compound; space group; case; method; remark; result
Au5Ca; F-43m; r2SCAN structure; PBEsol + Boltzmann transport with a constant mean free path; the same calculation in r2SCAN missed its lab check; ordinary RH (295 K, B → 0) -1.31 ×10⁻¹⁰ m³/C
NH2NH(ad) on a Rh(111) slab preloaded with 1.3 acac ligands per nm²; -; 1.57 nm² cell, acac: acetylacetonate; r²SCAN+rVV10//rev-vdW-DF2; "the same calculation in rev-vdW-DF2 missed its lab check on clean surfaces; the slab's lower magnetic state isn't used"; E_form using NH3 gas and H2 gas as references 0.37 eV
amorphous In-Zn oxide (In:Zn = 1:1); -; Zn atom (bonded to 4 O at 1.94 to 2.09 Å) (the lower in coupling of 2 such), defect-free, quenched sample 1; r2SCAN; "such values missed their lab check; a learned potential made the glass"; "C_Q (e²qQ/h) of ⁶⁷Zn 16.0 MHz; electric field gradient asymmetry parameter 0.65"
clean (110) surface of molybdenum; -; "HfCl4 adsorbed on a full inhibitor layer of ethanol (bound by EtOH → C2H5O* + ½ H2; 5.9 per nm²), less one molecule per cell,, 1.54 nm² cell"; transition-state theory on optB88-vdW//r²SCAN+rVV10; "not checked against measurements; it binds more strongly between the inhibitors; its electronic state is in doubt; rates may be too high at low temperature; the reference layer relaxed to a lower form; with estimated vibrations"; "lg(k_des/s⁻¹), molecular desorption, T = 150 °C 12.1; lg(k_des/s⁻¹), molecular desorption, T = 250 °C 12.9"
Al(CH3)2Cl/Cu2O(111) (clean surface); -; coverage 0.81 per nm², intact; RPA+rSE@PBEsol//r²SCAN+rVV10; "not checked against measurements; counts from the monomer, though the vapour can be largely dimers; the surface is metastable, as it has a lower form; at best metastable, as a reacted form is lower in r2SCAN+rVV10"; adsorption energy, negative when adsorption is favourable -3.06 eV
F-decorated O vacancy near the interface of amorphous HfO2 on amorphous In3GaZn2O8; -; 0.5 Å into the amorphous In3GaZn2O8 from interface 1; HSE06; "one site in one model; shallow levels aren't counted"; only stable charge state within the gap of amorphous In3GaZn2O8 1 e
elemental silicon (Si); -; interstitial C (C_i), in its lowest form at each charge; HSE06; -; "minimum eigenvalue of the elastic dipole tensor P(q = -1), electron chemical potential at the VBM (positive for a defect that expands the host) -6.5 eV; middle eigenvalue of the elastic dipole tensor, charge state -1, EF at the valence band maximum (positive for lattice expansion) 2.5 eV; most positive principal value of the elastic dipole tensor for charge state -1, Fermi level pinned at the VBM (positive for an expansive defect) 14.9 eV"
gas-phase reaction TaCl2(NMe2)3 → TaCl(NMe2)3 + Cl; -; -; a collision-limit estimate on ωB97M-V//PBE0-D3(BJ); not checked against measurements; "log10(k∞,max/s⁻¹) at 200 °C -26.7; log10(k∞,max/s⁻¹) at 300 °C -19.1; log10(k∞,max/s⁻¹) at 400 °C -13.8"
amorphous InGaZnO4 of low density (5.53 g/cm³); -; O atom (bonded to 2 In and 2 Zn at 1.92 to 2.12 Å), defect-free, quenched sample 2; LAK on r²SCAN geometries; "such values missed their lab check; a learned potential made the glass"; C_Q(¹⁷O) -1.40 MHz
gas-phase reaction Ni(guan)2 → Ni(guan) + guan; -; guan: N,N'-diisopropyl-2-dimethylamidoguanidinato; a collision-limit estimate on ωB97M-V//PBE0-D3(BJ); "not checked against measurements; a ground state's spin is unsure"; "log10(k∞,max/s⁻¹) at 200 °C -16.9; log10(k∞,max/s⁻¹) at 300 °C -10.0; log10(k∞,max/s⁻¹) at 400 °C -5.2"
isolated neutral H–Nb diatomic system; -; lowest electronic state found, relative to the separate atoms; scalar-relativistic Hartree-Fock; not checked against measurements; "potential energy of interaction with the atoms 0.25 Å apart 543.6 eV; potential energy of interaction with the atoms 0.3 Å apart 377.2 eV; potential energy of interaction with the atoms 0.35 Å apart 273.2 eV; potential energy of interaction with the atoms 0.4 Å apart 202.2 eV; potential energy of interaction with the atoms 0.45 Å apart 150.9 eV; potential energy of interaction with the atoms 0.5 Å apart 113.3 eV"
hexagonal barium titanium trisulfide; P63/mmc; r2SCAN structure; LAK + Boltzmann transport with a constant relaxation time; "the same calculation in r2SCAN missed its lab check on Hall coefficients for a constant mean free path; its Fermi surface is small, so slight doping could change this greatly; it has a gap, or nearly one, in some functional, so may be no metal; a component's sign depends on the scattering that is assumed; may not be converged"; "ordinary RH at 295 K (H ∥ a, low-field limit, negative if electron-like) -1320 ×10⁻¹⁰ m³/C; ordinary weak-field Hall coefficient at 295 K with the field along the c axis (negative for electron-like carriers) -1080 ×10⁻¹⁰ m³/C; ordinary ⟨RH⟩ (295 K, B → 0, orientation average) -1240 ×10⁻¹⁰ m³/C"
the gas-phase dissociative electron attachment e⁻ + WHCl2 → WHCl⁻ + Cl; -; -; ωB97M-V//ωB97X-D3(BJ); not checked against measurements; thermodynamic energy threshold E_thr at 0 K 3.17 eV
gas-phase reaction SnEt4 → SnEt3 + Et; -; -; PBE0-D3(BJ); -; "initial-state Sn-C bond length for the ligand that is lost 2.162 Å; total Mayer-Wiberg bond order to the leaving ligand 0.86; relaxed bond stiffness (inverse compliance) of the bond being cleaved 201 N/m; QTAIM charge of the leaving ligand in the reactant -0.39 e; vertical bond dissociation energy, electronic energy only 308 kJ mol⁻¹"
aluminium nitride (AlN); -; substitutional Au impurity at the Al site (Au_Al), charge +1, 3 unpaired electrons, no free-carrier scattering, 1e20 defects/cm³, averaged over directions; HSE06 (partly with r²SCAN force constants) + T-matrix and Boltzmann transport; "the same calculation in r2SCAN missed its lab check on dopants that give free carriers; the defect's scattering is probably a little low; leaves out scattering by the defect's spin or reorientation; from a small supercell, whose images affect the defect strongly"; "κph at 300 K for a 20 nm phonon-boundary scattering length 28.6 W m⁻¹ K⁻¹; κph at 300 K for a 100 nm phonon-boundary scattering length 58.7 W m⁻¹ K⁻¹; κph at 300 K for a 1000 nm phonon-boundary scattering length 87.3 W m⁻¹ K⁻¹"
(101) surface of α-cristobalite SiO2 with 4.9 fluorine atoms per square nanometer; -; "etch step (*O)SiF3 + HF(g) → *OH + SiF4(g) (HF breaking the last Si-O back bond; once the site has reacted with 2 HF), 1.63 nm² cell"; HSE06-D3(BJ)//r²SCAN+rVV10 with a ωB97M-V cluster correction; r2SCAN+rVV10 missed its lab check on barriers; "intrinsic activation barrier (referenced to the adsorbed reactants) 1.32 eV; barrier height relative to the separated reactants 0.98 eV; activation energy of the reverse reaction starting from the adsorbed products 1.41 eV; overall activation energy (maximum energy rise from any state to any later state, desorption included) 1.32 eV"
CoCl2(10-14); -; top Co atom (originally bonded to 5 Cl) carrying 1 HCOO (the surface has 1 Cl fewer), 1.49 nm² cell; r²SCAN+rVV10; -; "net Bader charge on the Co atom 1.26 e; total Bader charge of the ligands -0.71 e; displacement of the Co atom away from the surface 0.19 Å; smallest bond length linking the cobalt atom to the surface 2.28 Å; number of bonds still linking the Co atom to the surface 3"
crystalline silicon (Fd-3m) with 3.9×10²⁰ cm⁻³ of carbon impurities occupying 0.781% of the lattice sites; -; periodic array of neutral dopants, at the undoped r2SCAN lattice, no spin-orbit coupling; LAK on r²SCAN geometries; not checked against measurements; "doping-induced valence band edge shift (aligned at the host cores) 0.002 eV; valence-band-edge spectral weight after doping 98 %; C share of the VB edge 0.6 %; ΔEC on doping (host-core aligned) -0.005 eV; Bloch spectral weight of the CB edge 95 %; C contribution to the conduction band minimum 1.4 %"
a-In-Ga-O (cation ratio In:Ga = 2:1); -; O atom (bonded to 3 In at 2.02 to 2.39 Å), defect-free, quenched sample 1; r²SCAN with semicore states; "such values missed their lab check; a learned potential made the glass"; C_Q(¹⁷O) 5.52 MHz
oxidation of the Si–Sn bond in the SiGeSn cluster model SiF3-SnH3 by HO2⁻ in water; -; 3 further explicit waters, etchant at 1 mol/L, multistep oxidation; PBE0-D3(BJ)/SMD//B3LYP-D4; this method missed its lab check; "ΔG(separated reactants → reactant complex) at 25 °C 23.7 kJ mol⁻¹; free energy of TS1 (Si–O formation with H transfer) relative to the isolated reactants at 25 °C 25.9 kJ mol⁻¹; Gibbs energy change from the separated reactants to the first intermediate (adduct) at 25 °C -53.7 kJ mol⁻¹; Gibbs energy at 25 °C of the second transition state, where the silicon–tin bond breaks, referenced to infinitely separated reactants -34.1 kJ mol⁻¹; Gibbs free energy change at 25 °C from the separated reactants to the second intermediate, with the bond broken and a new group bonded to the central atom -61.5 kJ mol⁻¹; free-energy change for forming the third intermediate (cleaved bond, new group at the reaction centre) from the separated reactants at 25 °C -43.6 kJ mol⁻¹"
Au adatom on freestanding pristine 1H-WSe2 monolayer, biaxially stretched by 2%; -; where it lands, in a periodic sheet of 81 atoms; r²SCAN+rVV10; -; "highest occupied molecular orbital (HOMO) energy with respect to the vacuum on the atom's side of the sheet -5.05 eV; absolute LUMO level on the vacuum scale, atom side -4.49 eV"
isolated Ti atom on free-standing monolayer h-BN with a four-atom hole (one N and its 3 neighbours) passivated by one H on each of its 6 rim atoms; -; -; RPBE on r²SCAN+rVV10 geometries; not checked against measurements; out-of-plane migration barrier through the layer from the landing site 1.06 eV
uncovered TiN(100) vs. amorphous Si3N4 functionalized with NH2 at 4.3/nm² and NH at 4.3/nm²; -; "initial uptake of tricarbonyl(trimethylenemethane)ruthenium after the inhibitor butyltrihydroxysilane (100 Pa; a layer with a one-molecule gap in each cell wherever it stays), precursor at 10 Pa"; transition-state theory on r²SCAN+rVV10 (no better than guessing on published processes); "this method missed its lab check on sticking probabilities; first steps on ideal surfaces, not a film's selectivity; one patch of a glass that a learned potential made; the slab has a lower form; this approach missed its lab check on selectivity; uptake on Si3N4 is rough; uptake on TiN(100) may be too low"; "lg of the uptake rate on TiN(100) relative to that on Si3N4, at 150 °C -27.7; lg of the uptake rate on TiN(100) relative to that on Si3N4, at 250 °C -22.8; lg of the uptake rate on TiN(100) relative to that on Si3N4, at 350 °C -19.5"
gas-phase dissociative electron attachment e⁻ + GaBr3(SMe2) → GaBr2(SMe2)⁻ + Br; -; -; r²SCAN-D4//ωB97X-D3(BJ); not checked against measurements; thermodynamic energy threshold E_thr at 0 K 1.29 eV